ordered Sc0.5Al0.5N (Cm), +1.5% uniaxial strain along [001]
functional: r²SCAN
energy relative to the unstrained cell: 0.422 meV/atom
uniaxial stress, positive in tension: 1.020 GPa

TiSiC2 (P3m1), P3m1 order with 38% unlike pairs
functional: GGA-PBEsol
remark: doubtful: it includes the strain energy of another functional's geometry
energy of formation: -0.11 eV/atom

ordered Ge2.5Si0.5N4 (Pm), +0.5% uniaxial strain along [010]
functional: HSE06@PBE
calculated smallest direct gap: 3.994 eV

TlInNP (R3m), at 6 GPa
functional: PBE+D3(BJ)
density of states at the Fermi level: 0.186 states/eV per atom

Fe3RhN (Pm-3m), -0.8% biaxial strain in the (111) plane
functional: LDA
density of states within about 0.2 eV of the Fermi level: 1.281 states/eV per atom
spin polarisation near the Fermi level: -4.83 %
largest spin moment on one atom: 1.781 μB
energy relative to the unstrained cell: 1.812 meV/atom
mean in-plane stress, positive in tension: -3.076 GPa

Sc2AlBiO6 (R3)
functional: MACE-MPA-0 (machine-learned potential)
lowest optical phonon at the zone centre (negative if imaginary): 108.2 cm⁻¹

Mg3ZnO4 (Pm-3m)
functional: GGA-PBE
energy relative to the R-3m structure: -5.04 meV/atom

PbMgF4 (Pmn21)
functional: PET-MAD-S 1.6 (machine-learned potential)
lowest optical phonon at the zone centre (negative if imaginary): -173.0 cm⁻¹

AuAgSn3 (C2)
functional: GGA-PBEsol
density of states within about 0.2 eV of the Fermi level: 0.375 states/eV per atom

ScAlBN3 (P3m1)
functional: HSEsol
calculated smallest direct gap: 4.012 eV

ordered Cs0.5Li1.5S (P-3m1), +2% biaxial strain in the (0001) plane
functional: r²SCAN
remark: doubtful
hole mass (harmonic mean over directions): 2.656 m_e

tetragonal barium titanium oxide (P4mm), -0.5% uniaxial strain along [001]
functional: GGA-PBE
lattice constant a: 3.996 Å
lattice constant c: 4.160 Å
density: 5.830 g/cm³
mean distance to the nearest neighbour: 2.094 Å
shortest distance from O to its first shell of neighbours: 1.826 Å
longest distance from O to its first shell of neighbours: 2.006 Å
experimental value: unstrained BaTiO3 (P4mm): a = 3.99 Å, density = 6 g/cm³ (300 K)

HfW5N6 (P-6m2)
functional: PET-OMat-S (machine-learned potential)
energy of formation: -0.28 eV/atom

SnCSi (P3m1)
functional: GGA-PBEsol
energy of formation: 0.50 eV/atom

MgCdZn2O4 (Ima2)
functional: SevenNet-0 (machine-learned potential)
energy of formation: -1.61 eV/atom

ordered Ga0.75Al0.25As (Amm2), -1.5% uniaxial strain along [001]
functional: GGA-PBE
hole mass (harmonic mean over directions): 0.079 m_e
energy relative to the unstrained cell: 1.272 meV/atom
uniaxial stress, positive in tension: -1.084 GPa

TiCuAl2 (Imm2), +4.5% uniaxial strain along [010]
functional: GGA-PBE
volume: 15.4 Å³/atom

titanium (Im-3m)
functional: GGA-PBE
remark: doubtful: the cell is unstable against strain in DFT
elastic constant C11: 92.80 GPa
elastic constant C12: 113.7 GPa
elastic constant C44: 41.20 GPa

ordered Mo0.5W0.5O3 (P4/mmm), +0.5% biaxial strain in the (001) plane
functional: GGA-PBE
energy relative to the unstrained cell: 1.118 meV/atom
mean in-plane stress, positive in tension: 2.942 GPa

Li2CdSiO4 (C2/m), +2.4% biaxial strain in the (001) plane, other dimensions held
functional: GGA-PBEsol
calculated band gap: 2.23 eV

IrNiSi2 (Pmn21), +3% biaxial strain in the (001) plane
functional: rSCAN
density of states within about 0.2 eV of the Fermi level: 0.182 states/eV per atom

ordered Sn0.1Si0.4Ge0.5 (I-4), +2% uniaxial strain along [100]
functional: GFN1-xTB (tight binding)
mean electron mass: 0.33 m_e

ThPtSn (F-43m)
functional: GGA-PBEsol
energy of formation: -1.06 eV/atom

ordered Si0.5Ge0.5 (I-4m2)
functional: GGA-PBEsol
volume: 16.7 Å³/atom

HfSnO4 (P2/c), -3.6% biaxial strain in the (010) plane
functional: GGA-PBE
energy relative to the unstrained cell: 21.06 meV/atom
mean in-plane stress, positive in tension: -6.522 GPa

Ca3ZnF8 (Cmmm)
functional: LDA (VWN)
remark: doubtful
hole mass (harmonic mean over directions): 4.664 m_e

MoSeTe (P-3m1), +2% biaxial strain in the (0001) plane
functional: HSE06@PBE
calculated smallest direct gap: 1.629 eV

AlCu (P-6m2), +1% uniaxial strain along [1-100]
functional: PET-MAD-S 1.6 (machine-learned potential)
lowest optical phonon at the zone centre (negative if imaginary): 182.2 cm⁻¹

TaPtS4 (P2/m)
functional: LDA (VWN)
density of states within about 0.2 eV of the Fermi level: 0.551 states/eV per atom

NaZn2BO3F2 (R32), at 5 GPa
functional: SevenNet-0 (machine-learned potential)
volume: 11.9 Å³/atom

Sc5InAlN7 (Cm), -0.8% biaxial strain in the (001) plane
functional: GGA-PBEsol
mean electron mass: 0.41 m_e

TiCrC2 (P4/mmm)
functional: GGA-PBE
remark: not the ground state
net moment: 0.33 μB/atom